{"compound": "AgAuCu4", "space_group": "Amm2", "system": "1:1 superlattice", "method": "r²SCAN", "average bond length from Ag to its 12 closest atoms [angstrom]": 2.694}